DFT results

monoclinic gallium sesquioxide, $\mathrm{C_{O}}$-$\mathrm{V_{O}}$ complex, first O site 3-coordinate by Ga, mean 1.91 Å, second O site 4-coordinate by Ga, mean 2.01 Å, spin-only moments 0 μB (charge 0) and 1 μB (charge -1)
functional: HISS
remark: one charge is never the lowest (negative U); such values missed their lab check
vertical photoionization energy (electron release from charge -1): 2.67 eV

diamond cubic Si (space group Fd-3m), Al on Si's site next to N on Si's site, net spin 0 μB at charge 0 and 1 μB at charge -1
functional: DD-r2SCAN
remark: such values missed their lab check
vertical photoionization energy (electron release from charge -1): 0.90 eV
vertical emission energy if radiative (hole capture at charge -1): 0.25 eV

α-aluminum(III) oxide (space group R$\bar{3}$c), point defect $\mathrm{Ge_{Al}}$, M$_{tot}$ = 1 μ_B at q = -2, M$_{tot}$ = 0 μ_B at q = -3
functional: HISS
remark: one charge is never the lowest (negative U); such values missed their lab check
vertical photoionization energy (electron release from charge -3): 2.74 eV
vertical emission energy if radiative (hole capture at charge -3): 6.70 eV

monoclinic hafnium(IV) oxide (space group P2$_1$/c), $\mathrm{N_{O}}$-$\mathrm{N_{O}}$ complex, on O bonded to 3 Hf at 2.08 Å on average and O bonded to 3 Hf at 2.08 Å on average, magnetization 1 μB per cell at charge +3 and 2 μB per cell at charge +2, not the lowest-energy form at charge +3
functional: r2SCAN
remark: it has rearranged away from the named sites; the spin is unsure; the host also self-traps holes; such energies were too low in their lab check
vertical photoionization energy (hole release from charge +3): 2.42 eV

monoclinic zirconium(IV) oxide, point defect $\mathrm{La_{Zr}}$, M$_{tot}$ = 2 μ_B at q = +1, M$_{tot}$ = 1 μ_B at q = 0
functional: DD-r2SCAN
remark: the same atoms are lower as another defect; the host also self-traps holes; such values missed their lab check
vertical photoionization energy (hole release from charge +1): 2.23 eV

low quartz (silicon(IV) oxide), $\mathrm{V_{O}}$-$\mathrm{H_{i}}$ complex, M$_{tot}$ = 0 μ_B at q = +1, M$_{tot}$ = 1 μ_B at q = 0
functional: HSE06
remark: one charge is never the lowest (negative U); such energies were too low in their lab check
vertical photoionization energy (electron release from charge 0): 5.51 eV
vertical emission energy if radiative (hole capture at charge 0): 2.31 eV

bixbyite In2O3 (space group Ia-3), Cd on In's site, on the In site with 6 O neighbours at a mean 2.19 Å, net spin 2 μB at charge +1 and 1 μB at charge 0
functional: HISS
remark: the same atoms are lower as another defect; the host also self-traps holes; such values missed their lab check
vertical photoionization energy (hole release from charge +1): 2.08 eV

hexagonal lanthanum sesquioxide (space group P$\bar{3}$m1), point defect $\mathrm{C_{O}}$, total magnetic moment 1 μB for q = +1 and 2 μB for q = 0, metastable configuration at q = 0
functional: DD-r2SCAN
remark: one charge is never the lowest (negative U); such values missed their lab check
vertical photoionization energy (electron release from charge 0): 2.37 eV

HfSiO$_4$ (hafnium(IV) silicate) (space group I4$_1$/amd), point defect $\mathrm{Ni_{Hf}}$, M$_{tot}$ = 2 μ_B at q = -2, M$_{tot}$ = 1 μ_B at q = -3
functional: HSE06
remark: such energies were too low in their lab check
vertical photoionization energy (electron release from charge -3): 1.69 eV
vertical emission energy if radiative (hole capture at charge -3): 5.55 eV

tetragonal strontium titanium trioxide (space group I4/mcm), point defect $\mathrm{V_{Ti}}$, total magnetic moment 1 μB for q = -1 and 0 μB for q = -2, metastable configuration at q = -2
functional: HSE06
remark: one charge is never the lowest (negative U); depends on the cell's size; may include a distortion of the host itself; such energies were too low in their lab check
vertical photoionization energy (electron release from charge -2): 2.99 eV
vertical emission energy if radiative (hole capture at charge -2): 0.36 eV
vertical photoionization energy (hole release from charge -1): 3.30 eV

AlN (aluminium nitride), point defect $\mathrm{Hf_{Al}}$, M$_{tot}$ = 1 μ_B at q = 0, M$_{tot}$ = 2 μ_B at q = -1
functional: DD-r2SCAN
remark: the spin is unsure; such values missed their lab check
vertical photoionization energy (electron release from charge -1): 1.67 eV
vertical emission energy if radiative (hole capture at charge -1): 4.98 eV

HfZrO$_4$ (hafnium zirconate) (space group Pc), point defect $\mathrm{Fe_{Hf}}$, total magnetic moment 4 μB for q = +2 and 5 μB for q = +1, metastable configuration at q = +1
functional: HISS
remark: the same atoms are lower as another defect; a lower electronic state was found; the host also self-traps holes; such values missed their lab check
vertical photoionization energy (hole release from charge +2): 2.13 eV